formula  symmetry  system  functional  volume [Å³/atom]
Li2TiMoO6  R3  -  PBEsol  10.4
Zn3S2Se  Cm  -  PBEsol  20.3
TiZrO4  P-4m2  at 4 GPa  PET-MAD-S 1.6 (machine-learned potential)  10.4
GdIrSi3  I4mm  -  MACE-MPA-0 (machine-learned potential)  17.4